Computed values

Task: estimate the DFT-HSE06 result for Au on Hf's site in monoclinic HfO2 in P21/c (net spin 0 μB at charge -3 and 1 μB at charge -4) (remark: it has rearranged away from the named sites; one charge is never the lowest (negative U)).
Answer: (−4/−3) charge transition level above the VBM 5.49 eV and (−4/−3) charge transition level below the CBM 0.23 eV

Q: What does DFT-r2SCAN give for interstitial Ga in InGaZnO4 in P2/m (Ga and Zn ordered in rows, charge +1, on the In site with 6 O at 2.15 to 2.21 Å, atom: In with 4 O at 2.10 to 2.17 Å, 3 Ga at 2.39 to 2.96 Å and 1 Zn at 2.94 Å, part of the defect) (remark: metastable, as the same atoms form a lower defect)?
A: The QTAIM atomic charge of In in the ground state is 1.29 e.

Task: estimate the HSE06 on r2SCAN geometries result for an O atom (bonded to 1 In, 1 Ga and 2 Zn; to 1 In and 2 Zn without the defect; 3.22 Å from the defect) at an O vacancy holding two H (charge +2; as one H on metal and a hydroxyl; the missing O was bonded to 3 In and 1 Zn; nearest metals In at 2.0 Å, Zn at 2.1 Å, In at 2.3 Å, In at 2.7 Å and Ga at 3.1 Å) in amorphous In-Ga-Zn oxide (In:Ga:Zn = 4:2:3) (remark: such values missed their lab check; a learned potential made the glass).
Answer: oxygen-17 quadrupolar coupling C_Q -1.19 MHz

Q: What does LAK on r2SCAN geometries give for a Zn atom (bonded to 4 O; 2.66 Å from the defect) at interstitial H (charge +1; as a hydroxyl; nearest metals Zn at 2.3 Å, Zn at 2.4 Å, Zn at 2.5 Å, Zn at 2.6 Å and Zn at 2.7 Å) in amorphous In-Zn oxide (In:Zn = 1:3) (remark: such values missed their lab check; a learned potential made the glass)?
A: The ⁶⁷Zn quadrupole coupling constant (C_Q) is 20.8 MHz.